clean TiN (100) facet, reaction [C2H5S]* + MoCl5 → Cl* + [C2H5S]MoCl4* at a full inhibitor layer of ethanethiol (bound by EtSH → C2H5S* + ½ H2; 5.0 per nm²), cell footprint 1.78 nm², gas pressure set to 10 Pa | transition-state theory on rev-vdW-DF2//r2SCAN+rVV10 (remark: not checked against measurements; from a constrained structure, not a true saddle; in the adsorbed product the ligand only bridges to the surface; its electronic state is in doubt; no saddle was found; other bonds change too; the adsorbed precursor is ionized, so this holds only at about one per cell; the product can fall back, so it assumes a further step that takes 1 s; with estimated vibrations) | log10 of the site-normalized net reaction rate in s⁻¹ at 250 °C, with competing channels neglected 3.2 | log10 of the site-normalized net reaction rate in s⁻¹ at 400 °C, with competing channels neglected -0.9 | log10 of the site-normalized net reaction rate in s⁻¹ at 550 °C, with competing channels neglected -3.5
clean CoSi2(111) terminated by a Si-Co-Si trilayer, reaction Hf(NMe2)4 → Hf(NMe2)3* + NMe2* (Hf(NMe2)4 = tetrakis(dimethylamido)hafnium) at a full inhibitor layer of butanethiol (bound by BuSH → C4H9S* + H*; 3.6 per nm²), less one molecule per cell,, cell footprint 1.10 nm², gas pressure set to 10 Pa | transition-state theory on rev-vdW-DF2//r2SCAN+rVV10 (remark: not checked against measurements; an unconfirmed saddle; the product can fall back, so it assumes a further step that takes 1 s; with estimated vibrations) | log10 of the site-normalized net reaction rate in s⁻¹ at 150 °C, with competing channels neglected -29.1 | log10 of the site-normalized net reaction rate in s⁻¹ at 250 °C, with competing channels neglected -27.6 | log10 of the site-normalized net reaction rate in s⁻¹ at 350 °C, with competing channels neglected -26.5
clean Ru(0001), reaction Ru(acac)2(CO)2 → Ru(acac)2(CO)* + CO* (Ru(acac)2(CO)2 = bis(acetylacetonato)dicarbonylruthenium) at a full inhibitor layer of acetylacetone (enol) (bound by Hacac → C5H7O2* + ½ H2; 2.5 per nm²), less one molecule per cell,, cell footprint 1.57 nm², gas pressure set to 10 Pa | transition-state theory on rev-vdW-DF2//r2SCAN+rVV10 (remark: not checked against measurements; the product can fall back, so it assumes a further step that takes 1 s; with estimated vibrations) | log10 of the site-normalized net reaction rate in s⁻¹ at 150 °C, with competing channels neglected -2.8 | log10 of the site-normalized net reaction rate in s⁻¹ at 250 °C, with competing channels neglected -4.8 | log10 of the site-normalized net reaction rate in s⁻¹ at 350 °C, with competing channels neglected -6.5
clean Cu(111), reaction [C4H9S]* + HfCp2Me2 → Me* + [C4H9S]Hf(C5H5)2Me (HfCp2Me2 = bis(cyclopentadienyl)dimethylhafnium) at a full inhibitor layer of butanethiol (bound by BuSH → C4H9S* + ½ H2; 6.1 per nm²), less one molecule per cell,, cell footprint 1.48 nm², gas pressure set to 10 Pa | transition-state theory on r2SCAN+rVV10 (remark: not checked against measurements; a structure isn't fully relaxed; from a constrained structure, not a true saddle; the final products' energy is unknown; with estimated vibrations) | log10 of the site-normalized net reaction rate in s⁻¹ at 150 °C, with competing channels neglected -39.8 | log10 of the site-normalized net reaction rate in s⁻¹ at 250 °C, with competing channels neglected -32.6 | log10 of the site-normalized net reaction rate in s⁻¹ at 350 °C, with competing channels neglected -27.7
β-Si3N4(0001) with 6.0 OH and 6.0 NH per nm², carrying the product of O-H* + MoCp2H2 → O-MoH(C5H5)2* + H2, reaction MoH(C5H5)2* + H2 → MoH2(C5H5)2* + H* (with that H on an atom that held the fragment, and then MoC10H12 leaves to the gas), 1.50 nm² cell, gas at 10 Pa | transition-state theory on HSE06-D3(BJ)//r2SCAN+rVV10 (remark: not checked against measurements; an upper limit; the slab has a lower form) | log10 of the site-normalized net reaction rate in s⁻¹ at 150 °C, with competing channels neglected -13.4 | log10 of the site-normalized net reaction rate in s⁻¹ at 250 °C, with competing channels neglected -10.3 | log10 of the site-normalized net reaction rate in s⁻¹ at 350 °C, with competing channels neglected -8.1 | log10 of the site-normalized net reaction rate in s⁻¹ at 450 °C, with competing channels neglected -6.6
amorphous SiO2 surface with an OH density of 4.1 nm⁻², reaction O-H* + Ru(EtCp)2 → O-Ru(EtCp)* + EtCpH (Ru(EtCp)2 = bis(ethylcyclopentadienyl)ruthenium) at a full inhibitor layer of 1,3-diisopropylimidazol-2-ylidene (bound by IiPr + H* → C9H17N2*; 0.7 per nm²), cell footprint 1.45 nm², gas pressure set to 10 Pa | transition-state theory on optB88-vdW//r2SCAN+rVV10 (remark: not checked against measurements; one patch of a glass that a learned potential made; the product can fall back, so it assumes a further step that takes 1 s; the slab has a lower form; with estimated vibrations) | log10 of the site-normalized net reaction rate in s⁻¹ at 250 °C, with competing channels neglected -11.2 | log10 of the site-normalized net reaction rate in s⁻¹ at 350 °C, with competing channels neglected -8.8
AlN(0001), with NH2 on three in four of the top Al atoms and NH3 on the rest, carrying the product of N-H* + MoO2Br2 → N-MoO2Br* + HBr, reaction MoO2Br* + H2 → MoHO2* + HBr, 1.00 nm² cell, gas at 10 Pa | transition-state theory on optB88-vdW//r2SCAN+rVV10 (remark: not checked against measurements; an unconfirmed saddle; the adsorbed by-product has given its proton to another atom; the polar slab has an unscreened field; the precursor's own reaction is doubtful; with estimated vibrations) | log10 of the site-normalized net reaction rate in s⁻¹ at 150 °C, with competing channels neglected -14.5 | log10 of the site-normalized net reaction rate in s⁻¹ at 250 °C, with competing channels neglected -11.0 | log10 of the site-normalized net reaction rate in s⁻¹ at 350 °C, with competing channels neglected -8.5 | log10 of the site-normalized net reaction rate in s⁻¹ at 450 °C, with competing channels neglected -6.8
clean W(110), reaction MoO2(acac)2 → C10H13MoO6* + H* (by C-H scission; MoO2(acac)2 = bis(acetylacetonato)dioxomolybdenum) at a full inhibitor layer of acetic acid (bound by AcOH → C2H3O2* + ½ H2; 7.4 per nm²), cell footprint 1.48 nm², gas pressure set to 10 Pa | transition-state theory on optB88-vdW//r2SCAN+rVV10 (remark: not checked against measurements; from a constrained structure, not a true saddle; the final products' energy is unknown; the inhibitors move aside, over an unknown barrier; with estimated vibrations) | log10 of the site-normalized net reaction rate in s⁻¹ at 150 °C, with competing channels neglected -40.9 | log10 of the site-normalized net reaction rate in s⁻¹ at 250 °C, with competing channels neglected -34.2 | log10 of the site-normalized net reaction rate in s⁻¹ at 350 °C, with competing channels neglected -29.7
amorphous Al2O3 with 7.2 OH per nm², reaction [C6H5N]H* + ZnEt2 → [C6H5N]ZnEt* + C2H6 (ZnEt2 = diethylzinc) at a full inhibitor layer of aniline (bound by aniline + OH* → C6H6N* + H2O; 4.5 per nm²), less one molecule per cell,, 1.11 nm² cell, gas at 10 Pa | transition-state theory on r2SCAN+rVV10 (remark: not checked against measurements; an unconfirmed saddle; crowded by its periodic images; one patch of a glass that a learned potential made; the separated products may be too high; the slab has a lower form; with estimated vibrations) | log10 of the site-normalized net reaction rate in s⁻¹ at 150 °C, with competing channels neglected -11.3 | log10 of the site-normalized net reaction rate in s⁻¹ at 250 °C, with competing channels neglected -9.5 | log10 of the site-normalized net reaction rate in s⁻¹ at 350 °C, with competing channels neglected -8.3
amorphous HfO2 surface with an OH density of 6.7 nm⁻², reaction O-H* + Si(nPr)Cl3 → O-Si(nPr)Cl2* + HCl (Si(nPr)Cl3 = trichloro(propyl)silane), cell footprint 1.19 nm², gas pressure set to 10 Pa | transition-state theory on ωB97M-V//r2SCAN+rVV10 (remark: r2SCAN+rVV10 missed its lab check on sticking probabilities; a higher saddle may lie on the way; includes a rearrangement of the surface; one patch of a glass that a learned potential made; other bonds change too; the saddle may be that of another motion) | log10 of the site-normalized net reaction rate in s⁻¹ at 150 °C, with competing channels neglected 4.2 | log10 of the site-normalized net reaction rate in s⁻¹ at 250 °C, with competing channels neglected 3.6 | log10 of the site-normalized net reaction rate in s⁻¹ at 350 °C, with competing channels neglected 2.8 | log10 of the site-normalized net reaction rate in s⁻¹ at 450 °C, with competing channels neglected 2.2
clean Ir(111), reaction RuCp2 → Ru(C5H5)* + C5H5* (RuCp2 = bis(cyclopentadienyl)ruthenium), cell footprint 1.02 nm², gas pressure set to 10 Pa | transition-state theory on r2SCAN+rVV10 (remark: this method missed its lab check on sticking probabilities; crowded by its periodic images; from a constrained structure, not a true saddle; the adsorbed molecule has a nearly broken bond; with estimated vibrations) | log10 of the site-normalized net reaction rate in s⁻¹ at 150 °C, with competing channels neglected -6.1 | log10 of the site-normalized net reaction rate in s⁻¹ at 250 °C, with competing channels neglected -2.4 | log10 of the site-normalized net reaction rate in s⁻¹ at 350 °C, with competing channels neglected 0.1 | log10 of the site-normalized net reaction rate in s⁻¹ at 450 °C, with competing channels neglected 1.9
amorphous Ta2O5 surface with an OH density of 4.7 nm⁻², reaction [C2H3O2]* + MoCl5 → Cl* + [C2H3O2]MoCl4* at a full inhibitor layer of acetic acid (bound by AcOH + OH* → C2H3O2* + H2O; 3.9 per nm²), cell footprint 1.27 nm², gas pressure set to 10 Pa | transition-state theory on HSE06-D3(BJ)//r2SCAN+rVV10 (remark: not checked against measurements; from a constrained structure, not a true saddle; in the adsorbed product the ligand only bridges to the surface; one patch of a glass that a learned potential made; other bonds change too; the product can fall back, so it assumes a further step that takes 1 s; the slab has a lower form; with estimated vibrations) | log10 of the site-normalized net reaction rate in s⁻¹ at 400 °C, with competing channels neglected -1.9
w-CoO(0001) with a bridging OH density of 5.7 × 10¹⁴ cm⁻² (Co native oxide model), reaction MoO2Cl2 → MoO2Cl* + Cl* at a full inhibitor layer of 3-hexyne (bound by hexyne + H* → C6H11*; 2.8 per nm²), cell footprint 1.40 nm², gas pressure set to 10 Pa | transition-state theory on rev-vdW-DF2//r2SCAN+rVV10 (remark: not checked against measurements; from a constrained structure, not a true saddle; other bonds change too; the top may be a constrained point on the way into the layer; this method nearly closes the oxide's gap; with estimated vibrations) | log10 of the site-normalized net reaction rate in s⁻¹ at 250 °C, with competing channels neglected -10.6 | log10 of the site-normalized net reaction rate in s⁻¹ at 400 °C, with competing channels neglected -8.4 | log10 of the site-normalized net reaction rate in s⁻¹ at 550 °C, with competing channels neglected -7.8
OH/H-terminated Si(100)-(2×1) (one of each per dimer, all OH on the same side of the dimer row), reaction O-H* + RuCp2 → O-Ru(C5H5)* + CpH (RuCp2 = bis(cyclopentadienyl)ruthenium), cell footprint 1.18 nm², gas pressure set to 10 Pa | transition-state theory on r2SCAN+rVV10 (remark: this method missed its lab check on sticking probabilities; an upper limit; with estimated vibrations) | log10 of the site-normalized net reaction rate in s⁻¹ at 150 °C, with competing channels neglected -16.9 | log10 of the site-normalized net reaction rate in s⁻¹ at 250 °C, with competing channels neglected -13.0 | log10 of the site-normalized net reaction rate in s⁻¹ at 350 °C, with competing channels neglected -10.8 | log10 of the site-normalized net reaction rate in s⁻¹ at 450 °C, with competing channels neglected -9.2
a-MoO3 with 4.1 OH/nm² (Mo native oxide model), reaction [C4H10O3P]* + Ru(tmm)(CO)3 → [C4H10O3P]Ru(tmm)(CO)2* + CO (Ru(tmm)(CO)3 = tricarbonyl(trimethylenemethane)ruthenium) at a full inhibitor layer of butylphosphonic acid (bound by BuPO3H2 + OH* → PC4H10O3* + H2O; 3.4 per nm²), less one molecule per cell,, cell footprint 1.46 nm², gas pressure set to 10 Pa | transition-state theory on optB88-vdW//r2SCAN+rVV10 (remark: not checked against measurements; a structure isn't fully relaxed; from a constrained structure, not a true saddle; its electronic state is in doubt; may be too low, as electrons probably enter the slab's coarsely sampled conduction band; one patch of a glass that a learned potential made; the reference layer relaxed to a lower form; with estimated vibrations) | log10 of the site-normalized net reaction rate in s⁻¹ at 150 °C, with competing channels neglected -13.0 | log10 of the site-normalized net reaction rate in s⁻¹ at 250 °C, with competing channels neglected -10.6 | log10 of the site-normalized net reaction rate in s⁻¹ at 350 °C, with competing channels neglected -9.0
Cu2O(100) with 5.6 bridging OH per nm² (a model of copper's native oxide), carrying the product of CoCp(CO)2 → C7H4CoO2* + H* (by C-H scission), reaction Co(CO)2(C5H4)* + H2 → Co(CO)(C5H4)(H2)* + CO (with the co-reactant's H-H bond parted), cell footprint 1.43 nm², gas pressure set to 10 Pa | transition-state theory on rev-vdW-DF2//r2SCAN+rVV10 (remark: not checked against measurements; a higher saddle may lie on the way; a spin crossing wasn't calculated; an approximate top, which may be no true saddle; its electronic state is in doubt; the precursor's own reaction is doubtful; with estimated vibrations) | log10 of the site-normalized net reaction rate in s⁻¹ at 150 °C, with competing channels neglected -21.9 | log10 of the site-normalized net reaction rate in s⁻¹ at 250 °C, with competing channels neglected -17.0 | log10 of the site-normalized net reaction rate in s⁻¹ at 350 °C, with competing channels neglected -13.6 | log10 of the site-normalized net reaction rate in s⁻¹ at 450 °C, with competing channels neglected -11.2